1. amorphous InGaZnO4 (cooled at 3 K/ps), Zn atom (bonded to 4 O; to 5 O without the defect; 2.67 Å from the defect) at an O vacancy (charge 0; the missing O was bonded to 1 In, 1 Ga and 2 Zn; nearest metals In at 1.5 Å, Ga at 1.8 Å, Zn at 2.2 Å, Zn at 2.7 Å and Ga at 3.5 Å): HSE06 on r2SCAN geometries (remark: such values missed their lab check; a learned potential made the glass; includes a lasting rearrangement of the glass) quadrupole coupling C_Q of ⁶⁷Zn 32.8 MHz